Crystal & Space group & Case & Functional & Remark & Result \\
\hline
reaction Ni(CH2CHCH2)(Cp)* → Ni(cyclo[CCHCHCHCH])(CH2CHCH2)* + H* on Si-terminated NiSi2(111) precovered with 5.2 CH3 per nm² & - & simulation cell of 1.15 nm² in the surface plane & harmonic transition-state theory on RPBE//rev-vdW-DF2 & only an estimate, as no saddle converged; may be too fast, as any rise to the separated fragments isn't counted; the reactant is unbound in this method, so this means little & log10 of the forward rate coefficient in s⁻¹ at 200 °C 4.9; log10 of the forward rate coefficient in s⁻¹ at 300 °C 6.4; log10 of the forward rate coefficient in s⁻¹ at 400 °C 7.5 \\
reaction Ru(Me-amd)2(CO)2* + O* → Ru(CH3NC(CH3)NCH2)(Me-amd)(CO)2* + OH* on Ru(10-15) precovered with 5.9 O per nm² & - & 1.69 nm² cell, Me-amd: N,N'-dimethylacetamidinate & r2SCAN+rVV10//rev-vdW-DF2 & the same calculation in rev-vdW-DF2 missed its lab check on clean surfaces' barriers; the layer rearranges into a higher form than its reference, and a lower one may exist; the search may have missed a lower arrangement of the layer; it binds differently on the clean surface; the clean surface's cell may differ in width & E$_{TS}$(covered) − E$_{TS}$(clean), both relative to the gas phase 2.72 eV \\
wurtzite GaN & P63mc & Cd on Ga's site next to Mn on Ga's site, charge 0, spin 3/2, about Cs symmetry, nucleus: Mn with 4 N at 1.79 to 1.94 Å, part of the defect and with the most spin & HSE06 & transition-metal guests' couplings missed their lab check; the orbital term is left out, and may be large & manganese-55 hyperfine tensor eigenvalue closest to zero -28.7 MHz; intermediate-magnitude principal value of the ⁵⁵Mn hyperfine tensor -63.7 MHz; strongest principal component of the manganese-55 hyperfine interaction -173 MHz; core-polarisation part of the ⁵⁵Mn Fermi contact term -252 MHz \\
an intermediate of the gas-phase ligand exchange MoF5 + Al(N(CH3)2)3 → Mo(N(CH3)2)F4 + Al(N(CH3)2)2F & - & doublet, with both the old and the new bonds & PW6B95-D3(BJ)//ωB97X-D3(BJ) & not checked against measurements & H$_{rel}$ (298 K, separated reactants as zero) -211.1 kJ mol⁻¹ \\